hexagonal uranium antimonide in P6_3/mmc, hexagonal, started as wurtzite; DFT-PBEsol; formation energy 0.53 eV per atom [observed: USb (Fm-3m): formation enthalpy = -138.5 kJ/mol (298.15 K, direct reaction calorimetry)]
trigonal ScHf3C2S2 in P3m1, trigonal; vdW-DF-cx; formation energy -1.56 eV per atom
monoclinic Ti2WCo3AlGe2 in Pm, monoclinic; PET-OMat-S (machine-learned potential); formation energy -0.32 eV per atom
trigonal mercury sulfide in P3m1, trigonal; DFT-PBEsol; formation energy -0.20 eV per atom [observed: HgS (P3121): formation enthalpy = -58.2 kJ/mol (298 K, red form)]
orthorhombic ReHfSe4 in Cmmm, orthorhombic; DFT (LDA) (remark: doubtful: it includes the strain energy of another functional's geometry); formation energy -0.46 eV per atom
hexagonal Mg2CoSn in P6_3/mmc, hexagonal; DFT (LDA) (remark: doubtful: it includes the strain energy of another functional's geometry); formation energy -0.14 eV per atom
triclinic Sr4PSbICl in P1, triclinic; DFT-PBEsol; formation energy -1.49 eV per atom
Rb3K2LiSb2 in R-3m; WC (remark: doubtful: it includes the strain energy of another functional's geometry); formation energy -0.52 eV per atom
TiNbZrS3Se3 in R3; r²SCAN+D3(BJ); formation energy -1.39 eV per atom
Ca2Rh in Fm-3m; optB88-vdW; formation energy -0.39 eV per atom
rhombohedral Ti3V3MoMn in R-3, rhombohedral; DFT-HSE06; formation energy 0.27 eV per atom
YLiO2 in P63/mmc; DFT-r2SCAN; formation energy -3.12 eV per atom
monoclinic Na2Li2MoO4 in C2/m, monoclinic; DFT-HSE06 (remark: doubtful: it includes the strain energy of another functional's geometry); formation energy -1.82 eV per atom
trigonal ordered Mg0.5Zn1.5CuSi in P3m1, trigonal; PET-OMat-S (machine-learned potential); formation energy 0.05 eV per atom
monoclinic MgV3O8 in C2/m, monoclinic; DFT-r2SCAN; formation energy -2.66 eV per atom
orthorhombic Fe3GaN in Cmcm, orthorhombic; DFT-PBEsol; formation energy -0.23 eV per atom
AlGaS2Te in P43; PET-MAD-S 1.6 (machine-learned potential); formation energy -0.90 eV per atom
hexagonal CrMoB4 in P6/mmm, hexagonal; MS-PBEl (remark: doubtful); formation energy -0.29 eV per atom
Pb2Hg2S3Te in Pmmm; DFT (LDA) (remark: doubtful: it includes the strain energy of another functional's geometry); formation energy -0.46 eV per atom
rhombohedral AlB4N3As2 in R3m, rhombohedral; PET-MAD-S 1.6 (machine-learned potential); formation energy -0.27 eV per atom
trigonal NiAgAl4 in P3m1, trigonal; DFT-r2SCAN; formation energy -0.15 eV per atom
monoclinic Si2H8NO2P in P2_1/c, monoclinic; rVV10; formation energy -0.51 eV per atom
orthorhombic GeSi5C5Sn in Pmm2, orthorhombic; DFT-r2SCAN; formation energy 0.12 eV per atom
Ta3Ir4Ag in P4/mmm; DFT-PBEsol; formation energy -0.35 eV per atom